{"compound": "gas-phase ion-pair formation e⁻ + Al(allyl)3 → Al(allyl)2⁺ + allyl⁻ + e⁻", "method": "ωB97M-V//ωB97X-D3(BJ)", "remark": "not checked against measurements", "reaction threshold energy from thermochemistry at 0 K [eV]": 8.02}
{"compound": "the aqueous conversion of [AgCl(H2O)3] (tetrahedral, singlet) to [AgCl(H2O)] (linear, singlet)", "system": "balanced by liquid water", "method": "ωB97M-V/SMD//B3LYP-D4 with 12 explicit outer waters and a learned potential's vibrations", "remark": "not checked against measurements; unsure by about 10 kJ/mol", "standard Gibbs free energy change at 25 °C [kJ mol⁻¹]": 22.0}